Computed values

We ran HSE06-D3(BJ)//r²SCAN+rVV10 with a ωB97M-V cluster correction on the etch step (*Ge)2(*GeH)GeF + HF(g) + NH3(g) → (*Ge)2GeF2 + *GeH2 + NH3(g) (HF breaking the Ge-Ge dimer bond, with NH3 as the proton's relay) on Ge(100)-(2×1), with one H on each dimer atom (1.28 nm² cell) (remark: r2SCAN+rVV10 missed its lab check on barriers) and found that its E_act (adsorbed reactants → TS) is 0.90 eV, its saddle-point energy relative to the separated-reactant asymptote is -0.14 eV, its reverse activation energy relative to the adsorbed products is 0.78 eV and its overall energy barrier (largest increase from any state to a subsequent one, including desorption) is 0.90 eV.